Calculated properties

compound & symmetry & method & result \\
\hline
Ga$_6$Te$_3$SeS$_2$ & No. 8 & HLE16 & harmonic average of the effective mass of holes over crystal directions 0.547 m0 \\
SrMg$_2$PtGa & No. 107 & HISS+SOC & calculated VBM–CBM gap 0.00 eV \\